Computed values

r2SCAN predicts that LiSr6Tl (I4/mmm) has a volume per atom of 45.5 Å³/atom.
r2SCAN predicts that GaF2 (C2/c) has a volume per atom of 13.3 Å³/atom.
r2SCAN gives In5Ga2Sn4 (C2/m) a volume per atom of 25.8 Å³/atom.
r2SCAN predicts that Th2C2Se (C2/c) has a volume per atom of 20.1 Å³/atom.
r2SCAN predicts that Ca6Pb2N (Fm-3m) has a volume per atom of 27.4 Å³/atom.
r2SCAN+rVV10 predicts that Mn3VSe8 (R-3m) has a volume per atom of 21.4 Å³/atom.
r2SCAN+rVV10 predicts that CuMgBr4 (C2/m) has a volume per atom of 25.1 Å³/atom.
r2SCAN+U gives MgCo3MnO8 (C2) a volume per atom of 10.2 Å³/atom.
r2SCAN+U gives Cs2LiFe3F12 (R-3m) a volume per atom of 15.5 Å³/atom.
r2SCAN predicts that Na2H2S (I4/mmm) has a volume per atom of 14.6 Å³/atom.
r2SCAN predicts that Hf2Rh5GaB2 (P4/mbm) has a volume per atom of 13.3 Å³/atom.
r2SCAN gives BaNbF6 (C2/m) a volume per atom of 15.2 Å³/atom.
r2SCAN+rVV10 gives NbOsTe4 (Pmn21) a volume per atom of 26.1 Å³/atom.
r2SCAN gives La2Mg3Ag2 (C2/m) a volume per atom of 25.7 Å³/atom.
r2SCAN gives Sc3Zn2In4 (C2/m) a volume per atom of 20.8 Å³/atom.
r2SCAN+rVV10 predicts that La8SnAs5 (I-4) has a volume per atom of 28.6 Å³/atom.
r2SCAN predicts that Pa9O2N14 (P-3) has a volume per atom of 14.3 Å³/atom.
r2SCAN gives Co2PtSb6 (P-31m) a volume per atom of 21.7 Å³/atom.
r2SCAN+rVV10 gives CsSbS6 (P21/c) a volume per atom of 28.5 Å³/atom.
r2SCAN gives Ru2NbGe (I4/mmm) a volume per atom of 14.7 Å³/atom.
r2SCAN gives Sm2Ni2In (Cmmm) a volume per atom of 21.2 Å³/atom.
r2SCAN+U+rVV10 gives RbCdNiCl6 (C2) a volume per atom of 28.4 Å³/atom.
r2SCAN gives Ag5Zn6Al (C2/m) a volume per atom of 15.5 Å³/atom.
r2SCAN+rVV10 predicts that K8Sb2Po (Immm) has a volume per atom of 39.8 Å³/atom.